{"formula": "Ga on Sn's site in free-standing monolayer SnS (puckered)", "xc": "HSE06", "remark": "such sites, shapes and spins missed their lab check", "total spin magnetisation (q = +1) [μB]": 0.0, "nearest-neighbour Ga–S distance in charge state +1 [Å]": 2.29, "Bader charge of Ga for the defect in charge state +1 [e]": 1.35, "total spin magnetisation (q = 0) [μB]": 1, "nearest-neighbour Ga–S distance in charge state 0 [Å]": 2.34, "Bader charge of Ga for the defect in charge state 0 [e]": 0.93}